Calculations on AgC3O2N4H3 (P-1, #2) with r²SCAN+rVV10 shifted to the HSE06 gap yield a direct-transition absorption onset at α = 1 × 10⁴ cm⁻¹ of 4.86 eV, a calculated onset–gap separation (E_onset − E_gap) of 0.16 eV, a direct-transition absorption onset at α = 10 × 10⁴ cm⁻¹ of 5.34 eV, an absorption coefficient at 589 nm from direct transitions of 0.00 per μm and an ideal solar cell efficiency η (thickness L = 0.5 μm, direct absorption) of 0.0 %.